Relaxed structures from a DFT study of As on C's site at the intrinsic stacking fault on (111) in C (Fd-3m)

They can include metastable forms, forms that only their symmetry keeps from distorting, and reference structures, such as a clean host or a free molecule. Many lattices were held, and may come from another functional. Learned potentials proposed many of the starting structures, and made any amorphous part.

A periodic cell with the fault and a point defect at one site (1 As and 263 C atoms), relaxed in r2SCAN:
264
Lattice="7.5537 -4.3611 0 0 8.7223 0 0 0 22.6721" pbc="T T T"
C 6.294 -2.181 1.503
C 0.001 0 1.501
C 2.518 0 1.504
C 5.035 0 1.501
C 7.553 0 1.503
C 1.259 2.18 1.504
C 3.777 2.18 1.504
C 6.295 2.181 1.503
C 2.518 4.36 1.501
C 5.036 4.361 1.503
C 1.259 6.541 1.503
C 3.777 6.541 1.503
C 5.036 -2.908 2.016
C 1.259 -0.727 2.015
C 3.777 -0.727 2.015
C 6.292 -0.725 2.013
C 0 1.453 2.015
C 2.518 1.453 2.018
C 5.036 1.453 2.015
C 1.259 3.634 2.015
C 3.777 3.634 2.015
C 6.298 3.636 2.013
C 0 5.815 2.016
C 2.518 5.811 2.013
C 6.289 -0.724 3.549
C 6.3 3.637 3.549
C 2.518 5.808 3.549
C 5.036 -2.908 3.556
C 7.551 -2.906 3.554
C 3.777 -0.73 3.554
C 2.518 1.453 3.56
C 5.038 1.455 3.554
C 1.256 3.635 3.554
C 3.779 3.635 3.554
C 0 5.815 3.556
C 1.259 7.992 3.554
C 6.296 -3.633 4.068
C 5.034 -1.454 4.068
C 7.542 -1.447 4.056
C 1.257 0.726 4.069
C 3.779 0.726 4.069
C 6.294 0.728 4.068
C 2.518 2.909 4.069
C 5.047 2.914 4.056
C 1.258 5.086 4.068
C 3.778 5.086 4.068
C 0.002 7.268 4.068
C 2.518 7.255 4.056
C 6.295 -3.63 5.611
C 5.032 -1.456 5.611
C 7.532 -1.441 5.584
C 1.25 0.721 5.61
C 3.786 0.721 5.61
C 6.295 0.731 5.611
C 2.518 2.918 5.61
C 5.058 2.92 5.584
C 1.256 5.085 5.611
C 3.781 5.085 5.611
C 2.518 7.243 5.584
C 0.004 7.266 5.611
C 6.285 -2.178 6.124
C 2.518 -0.045 6.09
C 5.039 -0.002 6.127
C 7.546 0.007 6.124
C 1.22 2.203 6.089
C 3.816 2.203 6.089
C 6.305 2.183 6.124
C 2.518 4.364 6.127
C 5.044 4.368 6.124
C 7.551 4.359 6.127
C 1.257 6.531 6.124
C 3.779 6.531 6.123
C 2.518 -0.214 7.603
C 1.074 2.287 7.603
C 3.962 2.287 7.603
C 6.261 -2.174 7.678
C 5.038 -0.001 7.672
C 7.531 0.026 7.678
C 6.329 2.187 7.678
C 2.518 4.363 7.672
C 5.059 4.387 7.678
C 7.552 4.36 7.672
C 1.248 6.509 7.678
C 3.788 6.509 7.678
C 5.036 -2.908 8.194
C 7.497 -2.896 8.189
C 3.795 -0.782 8.189
C 6.286 -0.722 8.197
As 2.518 1.454 8.191
C 5.093 1.465 8.189
C 6.304 3.639 8.197
C 1.221 3.677 8.189
C 3.816 3.677 8.189
C 0 5.815 8.194
C 2.518 5.804 8.197
C 1.242 7.94 8.189
C 5.036 -2.908 9.744
C 6.289 -0.724 9.744
C 6.301 3.637 9.744
C 0.001 5.815 9.744
C 2.518 5.808 9.744
C 7.546 -2.9 9.751
C 3.775 -0.738 9.751
C 5.044 1.461 9.751
C 1.249 3.637 9.751
C 3.788 3.637 9.751
C 1.262 7.985 9.751
C 2.518 1.453 9.959
C 6.293 -3.633 10.266
C 5.036 -1.456 10.267
C 7.548 -1.45 10.269
C 1.24 0.715 10.318
C 3.797 0.715 10.318
C 6.297 0.728 10.267
C 2.518 2.929 10.318
C 5.043 2.911 10.269
C 1.257 5.088 10.267
C 3.78 5.088 10.267
C 0.001 7.266 10.267
C 2.518 7.261 10.269
C 2.518 -1.454 11.835
C 5.038 -1.456 11.833
C 6.298 0.726 11.833
C 0 2.908 11.836
C 5.037 2.907 11.835
C 7.553 2.905 11.833
C 1.259 5.09 11.833
C 3.779 5.09 11.833
C 6.293 5.088 11.833
C 1.243 0.717 11.863
C 3.794 0.717 11.863
C 2.519 2.926 11.863
C 5.036 -2.908 12.354
C 7.547 -2.907 12.366
C 3.781 -0.733 12.366
C 6.296 -0.727 12.355
C 2.518 1.453 12.374
C 5.044 1.453 12.366
C 1.256 3.64 12.366
C 3.781 3.64 12.365
C 6.295 3.634 12.355
C 0.001 5.815 12.354
C 2.519 5.815 12.355
C 1.256 7.989 12.366
C 5.037 -2.907 13.918
C 7.551 -2.906 13.924
C 3.778 -0.731 13.923
C 6.295 -0.726 13.918
C 2.518 1.453 13.927
C 5.04 1.455 13.924
C 1.257 3.636 13.924
C 3.781 3.636 13.923
C 6.296 3.635 13.918
C 0.001 5.815 13.918
C 2.519 5.814 13.918
C 1.259 7.991 13.923
C 6.294 -3.634 14.437
C 5.037 -1.455 14.437
C 7.552 -1.453 14.439
C 1.258 0.726 14.439
C 3.779 0.726 14.439
C 6.296 0.727 14.437
C 2.519 2.909 14.439
C 5.038 2.908 14.439
C 1.259 5.089 14.437
C 3.778 5.089 14.437
C 0 7.267 14.437
C 2.518 7.266 14.439
C 6.295 -3.635 15.974
C 2.518 -1.455 15.975
C 5.037 -1.454 15.974
C 1.259 0.726 15.975
C 3.778 0.726 15.975
C 6.296 0.726 15.974
C 0 2.908 15.975
C 2.518 2.908 15.975
C 5.037 2.908 15.975
C 1.259 5.088 15.974
C 3.778 5.089 15.974
C 0 7.268 15.974
C 3.778 -2.181 16.487
C 6.295 -2.181 16.487
C 0 -0.001 16.487
C 2.518 -0.001 16.487
C 5.037 0 16.487
C 1.259 2.181 16.487
C 3.778 2.181 16.487
C 6.295 2.18 16.487
C 0.001 4.361 16.487
C 2.519 4.362 16.487
C 5.036 4.361 16.487
C 1.259 6.541 16.487
C 3.777 -2.181 18.025
C 6.295 -2.181 18.025
C 0 0 18.025
C 2.518 0 18.024
C 5.036 0 18.025
C 1.259 2.18 18.024
C 3.777 2.18 18.024
C 6.295 2.18 18.025
C 0.001 4.361 18.025
C 2.518 4.361 18.025
C 5.036 4.361 18.025
C 1.259 6.541 18.025
C 5.036 -2.908 18.537
C 1.259 -0.727 18.537
C 3.777 -0.727 18.537
C 6.295 -0.727 18.537
C 0 1.453 18.537
C 2.518 1.453 18.536
C 5.036 1.453 18.537
C 1.259 3.634 18.537
C 3.777 3.634 18.537
C 6.295 3.634 18.537
C 0 5.815 18.537
C 2.518 5.815 18.537
C 5.036 -2.908 20.074
C 1.259 -0.727 20.075
C 3.777 -0.727 20.075
C 6.295 -0.727 20.075
C 0 1.453 20.075
C 2.518 1.453 20.074
C 5.036 1.453 20.075
C 1.259 3.634 20.075
C 3.777 3.634 20.075
C 6.295 3.634 20.075
C 0 5.815 20.074
C 2.518 5.814 20.075
C 6.295 -3.634 20.587
C 2.518 -1.454 20.587
C 5.036 -1.454 20.587
C 1.259 0.727 20.586
C 3.777 0.727 20.586
C 6.295 0.727 20.587
C 0 2.907 20.587
C 2.518 2.907 20.587
C 5.036 2.907 20.587
C 1.259 5.088 20.587
C 3.777 5.088 20.587
C 0 7.268 20.587
C 6.295 -3.634 22.124
C 2.518 -1.454 22.125
C 5.036 -1.454 22.124
C 1.259 0.727 22.124
C 3.776 0.727 22.124
C 6.295 0.727 22.124
C 0 2.907 22.125
C 2.518 2.907 22.124
C 5.036 2.907 22.125
C 1.259 5.087 22.124
C 3.777 5.087 22.124
C 0 7.268 22.124
C 3.777 -2.181 22.637
C 6.295 -2.181 22.637
C 0.001 0 22.636
C 2.518 0 22.637
C 5.035 0 22.636
C 1.259 2.18 22.637
C 3.777 2.18 22.637
C 6.295 2.18 22.637
C 0 4.361 22.637
C 2.518 4.36 22.636
C 5.036 4.361 22.637
C 1.259 6.541 22.637

A periodic cell with the fault and a point defect at one site (1 As and 263 C atoms), relaxed in r2SCAN:
264
Lattice="7.5537 -4.3611 0 0 8.7223 0 0 0 22.6721" pbc="T T T"
C 2.518 -0.212 1.434
C 1.076 2.286 1.434
C 3.96 2.286 1.434
C 6.261 -2.175 1.508
C 5.038 -0.002 1.502
C 7.532 0.026 1.508
C 6.329 2.186 1.508
C 2.518 4.363 1.502
C 5.059 4.387 1.508
C 7.552 4.36 1.502
C 1.248 6.509 1.508
C 3.789 6.509 1.508
C 5.036 -2.908 2.024
C 7.498 -2.896 2.02
C 3.795 -0.782 2.02
C 6.286 -0.722 2.027
As 2.518 1.453 2.031
C 5.092 1.465 2.02
C 6.304 3.639 2.027
C 1.221 3.676 2.02
C 3.815 3.677 2.02
C 0 5.814 2.024
C 2.518 5.804 2.027
C 1.241 7.941 2.02
C 5.036 -2.908 3.577
C 7.546 -2.901 3.583
C 3.775 -0.737 3.583
C 6.29 -0.724 3.576
C 5.044 1.46 3.583
C 1.249 3.637 3.583
C 3.787 3.637 3.583
C 6.3 3.637 3.576
C 0 5.815 3.577
C 2.518 5.809 3.576
C 1.261 7.985 3.583
C 2.518 1.454 3.803
C 6.293 -3.634 4.095
C 5.036 -1.456 4.095
C 7.548 -1.45 4.096
C 1.238 0.714 4.148
C 3.799 0.714 4.148
C 6.297 0.727 4.095
C 2.518 2.932 4.148
C 5.042 2.911 4.096
C 1.258 5.089 4.095
C 3.778 5.089 4.095
C 0 7.266 4.095
C 2.518 7.261 4.096
C 5.037 -1.455 5.642
C 7.551 -1.452 5.642
C 6.297 0.726 5.642
C 5.039 2.909 5.642
C 7.553 2.906 5.642
C 1.258 5.089 5.642
C 3.778 5.089 5.642
C 6.293 5.087 5.642
C 2.518 7.265 5.642
C 1.24 0.716 5.672
C 3.796 0.716 5.672
C 2.518 2.929 5.672
C 3.778 -2.181 6.155
C 6.294 -2.182 6.155
C 2.518 -0.007 6.166
C 5.045 -0.005 6.17
C 1.254 2.184 6.166
C 3.783 2.183 6.166
C 6.296 2.179 6.155
C 0.001 4.362 6.155
C 2.518 4.371 6.17
C 5.035 4.362 6.155
C 7.545 4.356 6.17
C 1.258 6.541 6.155
C 3.777 -2.181 7.697
C 6.295 -2.181 7.697
C 2.518 -0.003 7.701
C 5.041 -0.003 7.704
C 1.257 2.182 7.701
C 3.779 2.182 7.701
C 6.295 2.18 7.697
C 0 4.361 7.697
C 2.518 4.367 7.704
C 5.036 4.361 7.697
C 7.548 4.358 7.704
C 1.259 6.542 7.697
C 5.036 -2.908 8.209
C 7.552 -2.908 8.213
C 3.778 -0.728 8.212
C 6.297 -0.729 8.213
C 2.518 1.453 8.211
C 5.038 1.453 8.212
C 1.259 3.636 8.213
C 3.777 3.636 8.212
C 6.292 3.633 8.213
C 0 5.815 8.209
C 2.518 5.817 8.213
C 1.257 7.994 8.212
C 5.036 -2.908 9.747
C 3.777 -0.728 9.749
C 6.296 -0.728 9.749
C -0.001 1.453 9.749
C 2.518 1.453 9.748
C 5.037 1.453 9.749
C 1.259 3.635 9.749
C 3.777 3.635 9.749
C 6.293 3.633 9.749
C 0 5.814 9.748
C 2.518 5.816 9.749
C 1.258 7.994 9.749
C 6.294 -3.635 10.265
C 2.518 -1.454 10.266
C 5.036 -1.454 10.265
C 1.259 0.726 10.264
C 3.777 0.726 10.265
C 6.295 0.726 10.265
C 0 2.907 10.266
C 2.518 2.907 10.265
C 5.036 2.907 10.266
C 1.259 5.088 10.265
C 3.777 5.088 10.265
C -0.001 7.268 10.265
C 6.295 -3.635 11.825
C 2.518 -1.454 11.825
C 5.036 -1.454 11.825
C 1.259 0.726 11.824
C 3.777 0.726 11.824
C 6.295 0.726 11.825
C 0 2.907 11.825
C 2.518 2.907 11.824
C 5.036 2.907 11.825
C 1.259 5.088 11.825
C 3.777 5.088 11.825
C 0 7.268 11.825
C 5.036 -2.908 12.345
C 1.259 -0.727 12.345
C 3.777 -0.727 12.345
C 6.295 -0.727 12.346
C 0 1.453 12.345
C 2.518 1.453 12.345
C 5.036 1.453 12.345
C 1.259 3.634 12.345
C 3.777 3.634 12.345
C 6.295 3.634 12.345
C 0 5.814 12.346
C 2.518 5.814 12.345
C 5.036 -2.908 13.905
C 1.259 -0.727 13.905
C 3.777 -0.727 13.905
C 6.295 -0.728 13.905
C 0.001 1.453 13.905
C 2.518 1.453 13.904
C 5.036 1.453 13.905
C 1.259 3.634 13.905
C 3.777 3.634 13.905
C 6.295 3.634 13.905
C 0 5.814 13.905
C 2.518 5.814 13.905
C 6.295 -3.635 14.421
C 2.518 -1.454 14.422
C 5.036 -1.454 14.421
C 1.26 0.726 14.421
C 3.777 0.726 14.421
C 6.295 0.726 14.421
C 0 2.907 14.422
C 2.518 2.907 14.421
C 5.036 2.907 14.422
C 1.259 5.087 14.421
C 3.777 5.087 14.421
C 0 7.268 14.421
C 6.295 -3.635 15.957
C 2.518 -1.454 15.958
C 5.036 -1.454 15.957
C 1.26 0.726 15.957
C 3.777 0.726 15.957
C 6.295 0.726 15.957
C 0 2.907 15.958
C 2.518 2.906 15.957
C 5.036 2.907 15.958
C 1.259 5.087 15.957
C 3.777 5.087 15.957
C 0.001 7.268 15.957
C 3.777 -2.181 16.47
C 6.295 -2.181 16.47
C 0.001 0 16.469
C 2.518 0 16.47
C 5.036 0 16.469
C 1.26 2.18 16.47
C 3.777 2.18 16.47
C 6.295 2.18 16.47
C 0 4.361 16.47
C 2.518 4.36 16.469
C 5.036 4.361 16.47
C 1.259 6.541 16.47
C 6.294 -2.181 18.007
C 0.002 0 18.005
C 2.518 -0.001 18.008
C 5.035 0 18.005
C 1.259 2.18 18.008
C 3.777 2.18 18.008
C 6.296 2.18 18.007
C 0 4.361 18.007
C 2.518 4.359 18.005
C 5.037 4.361 18.007
C 1.259 6.54 18.007
C 3.777 6.54 18.007
C 5.036 -2.908 18.52
C 1.259 -0.728 18.519
C 3.777 -0.728 18.519
C 6.292 -0.726 18.517
C 0 1.453 18.519
C 2.518 1.453 18.522
C 5.036 1.453 18.519
C 1.259 3.634 18.519
C 3.778 3.634 18.519
C 6.298 3.635 18.517
C 0 5.814 18.52
C 2.518 5.811 18.517
C 5.036 -2.908 20.059
C 7.552 -2.906 20.057
C 3.777 -0.73 20.057
C 6.29 -0.724 20.052
C 2.518 1.453 20.062
C 5.038 1.455 20.057
C 1.257 3.635 20.057
C 3.78 3.635 20.057
C 6.3 3.637 20.052
C 0 5.814 20.059
C 2.518 5.808 20.052
C 1.26 7.992 20.057
C 6.296 -3.633 20.571
C 5.034 -1.454 20.571
C 7.543 -1.448 20.56
C 1.258 0.725 20.571
C 3.779 0.725 20.571
C 6.294 0.728 20.571
C 2.518 2.909 20.571
C 5.047 2.913 20.56
C 1.258 5.086 20.571
C 3.778 5.085 20.571
C 0.002 7.268 20.571
C 2.518 7.255 20.56
C 6.295 -3.631 22.113
C 5.032 -1.456 22.113
C 7.533 -1.442 22.087
C 1.25 0.721 22.113
C 3.786 0.721 22.113
C 6.295 0.731 22.113
C 2.518 2.917 22.113
C 5.057 2.919 22.088
C 1.256 5.085 22.113
C 3.781 5.085 22.113
C 2.518 7.243 22.088
C 0.004 7.266 22.113
C 6.285 -2.178 22.626
C 2.518 -0.045 22.593
C 5.039 -0.002 22.63
C 7.547 0.007 22.626
C 1.221 2.202 22.593
C 3.815 2.202 22.593
C 6.305 2.183 22.626
C 2.518 4.364 22.63
C 5.044 4.368 22.626
C 7.551 4.359 22.63
C 1.257 6.531 22.626
C 3.78 6.531 22.627

A periodic cell with the fault and a point defect at one site (1 As and 263 C atoms), relaxed in r2SCAN:
264
Lattice="7.5537 -4.3611 0 0 8.7223 0 0 0 22.6721" pbc="T T T"
C 3.772 -2.178 1.52
C 6.285 -2.177 1.527
C 2.526 0.007 1.527
C 5.036 0 1.521
C 1.269 2.184 1.527
C 3.783 2.184 1.52
C 6.297 2.17 1.527
C 0.001 4.355 1.52
C 2.518 4.361 1.521
C 5.028 4.368 1.527
C 1.257 6.531 1.527
C 0.001 0 1.747
C 5.03 -2.904 2.04
C 3.779 -0.726 2.039
C 6.294 -0.726 2.039
C 2.525 1.457 2.04
C 5.036 1.452 2.039
C 1.261 3.635 2.039
C 3.775 3.635 2.039
C 0.001 5.808 2.04
C 2.519 5.813 2.039
C 1.281 -0.739 2.092
C 0.001 1.479 2.092
C 6.274 3.622 2.092
C 5.034 -2.906 3.586
C 1.278 -0.738 3.616
C 3.779 -0.727 3.586
C 6.295 -0.725 3.586
C 0.001 1.475 3.616
C 2.521 1.455 3.586
C 5.035 1.452 3.586
C 1.26 3.636 3.586
C 3.776 3.634 3.586
C 6.277 3.623 3.616
C 0.001 5.812 3.586
C 2.52 5.813 3.586
C 6.29 -3.631 4.11
C 2.528 -1.459 4.113
C 5.037 -1.453 4.098
C 1.265 0.73 4.11
C 3.778 0.726 4.099
C 6.294 0.727 4.099
C 0.001 2.918 4.113
C 2.518 2.909 4.099
C 5.027 2.902 4.113
C 1.261 5.088 4.098
C 3.777 5.087 4.099
C 0.001 7.262 4.11
C 6.293 -3.633 5.645
C 2.524 -1.457 5.647
C 5.037 -1.453 5.641
C 1.262 0.728 5.645
C 3.778 0.727 5.641
C 6.295 0.727 5.641
C 0.001 2.914 5.647
C 2.518 2.908 5.641
C 5.031 2.904 5.647
C 1.26 5.088 5.641
C 3.777 5.088 5.641
C 0.001 7.266 5.645
C 3.78 -2.182 6.157
C 6.295 -2.178 6.156
C 0.001 0 6.155
C 2.521 -0.001 6.156
C 5.036 0 6.153
C 1.26 2.183 6.156
C 3.775 2.179 6.157
C 6.294 2.179 6.156
C 0.001 4.364 6.157
C 2.519 4.361 6.153
C 5.035 4.36 6.156
C 1.261 6.541 6.156
C 3.779 -2.181 7.695
C 6.295 -2.18 7.694
C 0.001 0 7.693
C 2.519 0 7.694
C 5.036 0 7.693
C 1.26 2.182 7.694
C 3.776 2.18 7.695
C 6.295 2.18 7.694
C 0.001 4.363 7.695
C 2.519 4.361 7.693
C 5.036 4.361 7.694
C 1.26 6.541 7.694
C 5.037 -2.907 8.207
C 1.26 -0.727 8.206
C 3.778 -0.727 8.207
C 6.295 -0.726 8.207
C 0.001 1.454 8.206
C 2.518 1.454 8.207
C 5.036 1.453 8.207
C 1.26 3.635 8.207
C 3.777 3.634 8.207
C 6.295 3.634 8.206
C 0.001 5.815 8.207
C 2.519 5.815 8.207
C 5.037 -2.907 9.743
C 1.26 -0.727 9.743
C 3.778 -0.727 9.743
C 6.295 -0.726 9.743
C 0.001 1.454 9.743
C 2.518 1.454 9.743
C 5.036 1.454 9.743
C 1.26 3.635 9.743
C 3.777 3.635 9.743
C 6.295 3.635 9.743
C 0.001 5.815 9.743
C 2.519 5.815 9.743
C 6.295 -3.634 10.26
C 2.519 -1.453 10.259
C 5.036 -1.453 10.26
C 1.26 0.727 10.259
C 3.777 0.727 10.26
C 6.295 0.727 10.26
C 0.001 2.908 10.26
C 2.518 2.908 10.26
C 5.036 2.908 10.259
C 1.26 5.088 10.26
C 3.778 5.088 10.26
C 0.001 7.269 10.259
C 6.295 -3.634 11.819
C 2.518 -1.453 11.819
C 5.036 -1.453 11.819
C 1.259 0.727 11.819
C 3.777 0.727 11.819
C 6.295 0.727 11.819
C 0.001 2.908 11.819
C 2.518 2.908 11.819
C 5.036 2.908 11.819
C 1.259 5.088 11.819
C 3.778 5.088 11.819
C 0 7.269 11.819
C 5.037 -2.907 12.34
C 1.259 -0.727 12.339
C 3.777 -0.726 12.339
C 6.295 -0.726 12.34
C 0.001 1.454 12.339
C 2.518 1.454 12.34
C 5.036 1.454 12.34
C 1.26 3.635 12.34
C 3.777 3.635 12.34
C 6.295 3.635 12.34
C 0.001 5.815 12.34
C 2.518 5.815 12.339
C 5.036 -2.907 13.899
C 1.259 -0.727 13.898
C 3.777 -0.727 13.899
C 6.295 -0.727 13.899
C 0 1.454 13.899
C 2.518 1.454 13.899
C 5.036 1.454 13.899
C 1.259 3.634 13.899
C 3.777 3.635 13.899
C 6.295 3.635 13.899
C 0 5.815 13.899
C 2.518 5.815 13.899
C 6.295 -3.634 14.416
C 2.518 -1.453 14.414
C 5.036 -1.453 14.415
C 1.259 0.727 14.416
C 3.777 0.727 14.415
C 6.295 0.727 14.415
C 0 2.907 14.415
C 2.518 2.908 14.415
C 5.037 2.908 14.415
C 1.259 5.088 14.415
C 3.777 5.088 14.415
C 0 7.269 14.416
C 2.517 -1.453 15.95
C 0 2.906 15.95
C 5.037 2.908 15.95
C 6.295 -3.634 15.953
C 5.035 -1.453 15.952
C 1.259 0.727 15.953
C 3.778 0.727 15.952
C 6.295 0.726 15.952
C 2.519 2.908 15.952
C 1.259 5.087 15.952
C 3.777 5.088 15.952
C 0 7.269 15.953
C 3.774 -2.179 16.461
C 6.295 -2.18 16.464
C 0 0 16.467
C 2.518 0 16.464
C 5.036 0 16.465
C 1.259 2.181 16.464
C 3.78 2.182 16.462
C 6.295 2.181 16.464
C 0 4.358 16.462
C 2.518 4.361 16.465
C 5.036 4.361 16.464
C 1.259 6.542 16.463
C 3.772 -2.178 17.996
C 6.293 -2.179 18.001
C 0 0 18.007
C 2.52 0.001 18.001
C 5.036 0 18.003
C 1.262 2.182 18.001
C 3.783 2.184 17.997
C 6.295 2.178 18.001
C 0 4.355 17.997
C 2.518 4.361 18.003
C 5.034 4.363 18.001
C 1.259 6.539 18.001
C 5.025 -2.901 18.504
C 1.261 -0.728 18.516
C 3.776 -0.725 18.515
C 6.294 -0.729 18.515
C 0 1.456 18.516
C 2.529 1.46 18.504
C 5.038 1.454 18.515
C 1.26 3.632 18.515
C 3.778 3.636 18.515
C 6.294 3.633 18.516
C 0 5.802 18.504
C 2.516 5.815 18.515
C 5.015 -2.895 20.031
C 2.54 1.466 20.032
C 0 5.79 20.032
C 1.268 -0.732 20.057
C 3.777 -0.723 20.057
C 6.292 -0.729 20.057
C 0.001 1.464 20.057
C 5.04 1.452 20.057
C 1.263 3.632 20.057
C 3.777 3.638 20.057
C 6.286 3.629 20.057
C 2.515 5.813 20.057
C 6.257 -3.612 20.537
C 1.298 0.749 20.537
C 0.001 7.224 20.537
C 2.521 -1.455 20.574
C 5.029 -1.447 20.57
C 3.787 0.729 20.57
C 6.293 0.717 20.57
C 0 2.911 20.574
C 2.526 2.914 20.57
C 5.033 2.906 20.574
C 1.262 5.078 20.57
C 3.767 5.091 20.57
C 6.112 -3.529 22.05
C 2.521 -1.455 22.118
C 5.014 -1.428 22.124
C 3.811 0.733 22.124
C 6.284 0.694 22.124
C 1.442 0.832 22.05
C 0.001 2.91 22.118
C 2.541 2.933 22.124
C 5.034 2.906 22.118
C 1.271 5.055 22.124
C 3.743 5.094 22.124
C 0 7.057 22.05
C 3.768 -2.176 22.643
C 6.257 -2.138 22.636
As 0 0 22.648
C 2.574 0.012 22.636
C 5.036 0 22.64
C 6.277 2.126 22.636
C 1.298 2.223 22.636
C 3.786 2.186 22.643
C 0 4.351 22.643
C 2.518 4.361 22.64
C 4.98 4.373 22.636
C 1.278 6.487 22.636
